Simulation summary

PBEsol ΔSCF on r2SCAN+rVV10 geometries predicts that a surface W atom (bonded to 10 W, and to O of the adsorbate; level with the adsorbate-free surface's top heavy atom; one of 6 alike) beside reacted RuO4 (split into Ru (on W) and 4 × O (on W)) on bare W(110) (coverage 0.88 per nm²) (remark: its lab check passed, but had no case like this; other products may be lower) has a core-level W 4f7/2 binding energy (from the Fermi level, calibrated to one measured line) of 31.26 eV and a core-level W 4f7/2 binding-energy shift (relative to the substrate's own line) of -0.13 eV.